compound; symmetry; system; theory; remark; result
Cu; Fm-3m; Zr migration by the vacancy mechanism, fcc, on Cu's site, paired with a vacancy of Cu; r2SCAN; -; "3D migration barrier 0.86 eV; highest solute-jump saddle-point energy Esp 0.26 eV; diffusion activation energy 1.71 eV; formation energy ΔEf per vacancy 1.18 eV; dopant–vacancy binding energy (positive for a bound pair) 0.34 eV"
huntite (CaMg₃(CO₃)₄); -; O-site Cl, site 9e at 0.86 0 0.5; r²SCAN with HSE06 band edges; -; "ZPL energy for hole capture by the 0 charge state 4.29 eV; structural relaxation energy after a defect of charge 0 captures a hole 2.40 eV; mean phonon energy ħω for hole capture at q = 0 84 meV; HR factor S, lower limit (h⁺ capture, charge state 0) 28.4; classical nonradiative hole-trapping barrier (defect charge 0 before capture) 0.38 eV; Eem (radiative h⁺ capture, initial charge 0) 1.90 eV"
monoclinic hafnium oxide; -; Au hopping between interstitial positions, 3+ charge state; r2SCAN; -; 3D migration barrier 3.82 eV
LaRu2As2; I4/mmm; dilute V solute; r2SCAN; it replaces Ru; "dissolution energy at saturation 1.04 eV; misfit volume ΔV 0.8 Å³ per solute atom; magnetic moment of the solute atom 1.6 μ_B"
monoclinic Cu2GeS3; Cc; Cu on Ge's site; DD-RSH-CAM; further charges may be stable; "(-/2-) level relative to the valence band maximum 1.06 eV; (-/2-) level's depth below the conduction band minimum 0.44 eV"
DyNiGa₂; No. 63; (021) face, Dy termination above Ga; r2SCAN; -; work function 3.62 eV
Mg4NiO4(OH)2; P-3m1; -; r²SCAN+U+rVV10; -; "single-layer total magnetization 2 μB per formula unit; layer thickness d (between outermost atomic centres) 13.61 Å; lattice strain on going from bulk to free-standing monolayer 0.0 %; bulk layer spacing d 14.47 Å; minimum interlayer atom–atom distance 1.92 Å"
HIO3; P212121; (101) surface, ending in O over O; r²SCAN+rVV10; -; surface formation energy 0.34 J/m^2
TiPdGe; P-62m; (11-21) surface, ending in PdGe over Ti; r2SCAN; -; work function 4.50 eV
Sr₂Bi₂O₅; No. 11; Bi-site vacancy, site 2e at 0.62 0.25 0.04; HSE06; -; "(-/3-) level relative to the valence band maximum 2.98 eV; (-/3-) level's depth below the conduction band minimum 0.23 eV"
wurtzite gallium arsenide; -; Ga-site Zn, in the growth that favours it most; r²SCAN with HSE06 band edges; -; defect formation energy E^f for a mid-gap Fermi level -0.25 eV
barium molybdate; No. 141; (101) face, O termination above Mo, O and 2 O, from the bulk band edges; HSE06; -; conduction band minimum below the vacuum level 4.35 eV